Simulation summary

Q: What does GGA-PBE give for NbMoTe4 (P-6m2)?
A: The N(E) within ~0.2 eV of E<sub>F</sub> is 0.568 states/eV per atom.

Q: What does PBE0 give for GeSi<sub>2</sub>O<sub>6</sub> (No. 5)?
A: The calculated band gap E<sub>g</sub> is 7.25 eV.

Task: estimate the PBE+D3(BJ) result for Ba<sub>3</sub>CdF<sub>8</sub> (No. 221).
Answer: average volume per atom 18.4 Å³ per atom

Task: estimate the SevenNet-0 (machine-learned potential) result for Al4P2AsSb (Pmm2) (+3% uniaxial strain along [001]).
Answer: strain energy E<sub>s</sub> 4.336 meV/atom and σ (uniaxial, tension positive) 2.037 GPa

Task: estimate the GGA-PBE result for Li<sub>2</sub>MnV<sub>3</sub>O<sub>8</sub> (No. 160) (-0.5% axial strain in the [0001] direction).
Answer: average volume per atom 10.2 Å³ per atom

Task: estimate the r2SCAN meta-GGA result for Ni<sub>4</sub>Al<sub>3</sub>Pt (No. 229).
Answer: calculated band gap E<sub>g</sub> 0.00 eV

Task: estimate the MACE-MPA-0 (machine-learned potential) result for NbTaRuCo<sub>5</sub> (No. 25).
Answer: bulk modulus K 241 GPa

Q: What does SevenNet-l3i5 (machine-learned potential) give for SnGeSi<sub>2</sub>S<sub>8</sub> (No. 44)?
A: The wavenumber of the lowest-lying optical phonon at the Brillouin zone centre (negative if imaginary) is -211.1 cm-1.